First-principles data

DFT (PBEsol) run on Mg4STe3 in P-4m2, biaxially strained by +1.5% in the (001) plane finished: energy difference ΔE with respect to the unstrained lattice = 1.151 meV/atom, mean in-plane normal stress in the tension-positive convention = 0.426 GPa
PET-OMat-S (machine-learned potential) run on Zr2VRu3Si3 in Amm2, under +3.6% shear between [100] and [010] finished: energy difference ΔE with respect to the unstrained lattice = 7.075 meV/atom, shear component of the stress tensor = 4.119 GPa
DFT (PBEsol) run on Sn6SiO8 in P6_3mc, under biaxial strain of -2.4% in the (0001) plane, other dimensions fixed finished: energy difference ΔE with respect to the unstrained lattice = 7.581 meV/atom, mean in-plane normal stress in the tension-positive convention = -2.675 GPa
PET-MAD-S 1.6 (machine-learned potential) run on TiSnS4, 2D sheet, ε_biax = +4.8% in plane finished: energy difference ΔE with respect to the unstrained lattice = 45.42 meV/atom, average in-plane stress (tensile positive) = 3.813 N/m
PET-OMat-S+D3(BJ) (machine-learned potential) run on ZrPCl in P3m1, under biaxial strain of +1.6% in the (0001) plane, other dimensions fixed finished: energy difference ΔE with respect to the unstrained lattice = 4.937 meV/atom, mean in-plane normal stress in the tension-positive convention = 1.977 GPa
PET-MAD-S 1.6 (machine-learned potential) run on Ni2AgCuAl2 in Amm2, under biaxial strain of +3.6% in the (001) plane, other dimensions fixed finished: energy difference ΔE with respect to the unstrained lattice = 31.77 meV/atom, mean in-plane normal stress in the tension-positive convention = 8.593 GPa
PET-OMat-S (machine-learned potential) run on Co3GeSnS2 in R-3m, under biaxial strain of -1.5% in the (0001) plane, other dimensions fixed finished: energy difference ΔE with respect to the unstrained lattice = 5.028 meV/atom, mean in-plane normal stress in the tension-positive convention = -3.813 GPa
EAM (force field) run on Co3Pd in R-3m, under biaxial strain of -3% in the (0001) plane, other dimensions fixed finished: energy difference ΔE with respect to the unstrained lattice = 31.36 meV/atom, mean in-plane normal stress in the tension-positive convention = -14.86 GPa